Calculated properties

formula & symmetry & system & functional & remark & net spin magnetisation per cell [Bohr magnetons] & maximum local spin moment [Bohr magnetons] \\
\hline
wurtzite cadmium selenide & - & chromium on the cadmium site (Cr_Cd), 1 in every 18 substituted & DD-RSH-CAM & - & 4 & 3.733 \\
Ba3Mn3Zn3Se8S & C2/m & near pair & LDA & not the ground state & 30 & 4.565 \\